At the SevenNet-0 (machine-learned potential) level, ScRuNiGe$_2$ in No. 119 shows a G$_{VRH}$ of 19.79 GPa, a modulus of elasticity (Hill average) of 56.44 GPa, a c$_{11}$ of 139.5 GPa, a c$_{12}$ of 110.1 GPa, a c$_{13}$ of 119.7 GPa and a c$_{33}$ of 198.2 GPa.
At the r2SCAN level, CdZn$_4$S$_3$Te$_2$ in No. 44 shows an E$_{form}$ of -0.7 eV atom⁻¹.
At the r²SCAN+rVV10 level, C$_4$N$_5$Se$_3$ in No. 2 (-1% biaxial strain in the (001) plane) shows a V/N of 14 Å³ per atom.
According to PBEsol, Nb$_6$NiCu in No. 200 has a D(E) averaged from about 0.2 eV below to about 0.2 eV above E$_F$ of 1.309 states/eV per atom, a G$_{VRH}$ of 80.93 GPa, a modulus of elasticity (Hill average) of 212.7 GPa, a c$_{11}$ of 357.9 GPa, a c$_{12}$ of 106.7 GPa and a c$_{44}$ of 59.86 GPa.